## ZnGaInO₄ (space group #10), Li atom occupying a Zn lattice site complexed with a N atom occupying an O lattice site, Ga and Zn ordered in rows, charge +1, spin 1/2, on the O site with 2 Ga and 2 Zn at a mean 2.03 Å, about C1 symmetry, nucleus: Ga with 4 O at 1.87 to 2.06 Å and 1 N at 2.10 Å, 2.1 Å from the atom with the most spin
DD-PBE0 on HSE06 geometries results
remark: this charge is never the stable one
quadrupole coupling eQVzz/h of ⁶⁹Ga: 19.8 MHz
net spin on the atom (in its Voronoi cell): 0.012 electrons

## amorphous Si₃N₄ with surface densities of 4.3 NH₂ and 4.3 NH per nm², reaction [C6H4N3]* + Mo(CO)6 → [C6H4N3]Mo(CO)5* + CO at a full inhibitor layer of benzotriazole (bound by benzotriazole + NH2* → C6H4N3* + NH3; 3.4 per nm²), less one molecule per cell,, 1.16 nm² supercell
ωB97M-V//r2SCAN+rVV10 results
remark: not checked against measurements; its edge-sharing tetrahedra may be unusually reactive; one patch of a glass that a learned potential made; the separated products may be too high; the slab has a lower form
reaction energy (from the separated reactants to the separated products): 0.33 eV

## OH-terminated α-cristobalite SiO₂(101) bearing 4.9 single Si–OH groups per square nanometer, Ta atom (bonded to 5 O, and to O of the surface) of intact adsorbed Ta(OEt)5, θ = 0.61 nm⁻²
r2SCAN on r2SCAN+rVV10 geometries results
Bader charge of Ta (ground state): 2.92 e
Bader charge of Ta (with the core hole, counting its charge): 2.78 e
adsorbate's gain of Bader electrons with the core hole (which overstates the charge transfer): 0.11

## vapor-phase conversion of Zn(C₂H₅)₂ and OH into Zn(C₂H₄)(C₂H₅) and H₂O by an abstraction mechanism
r2SCAN-D4//ωB97X-D3(BJ) results
remark: the same calculation in ωB97M-V missed its lab check on activation energies; the saddle lies below the separated products
activation enthalpy at 298 K (from separated reactants, doublet path): -117.9 kJ/mol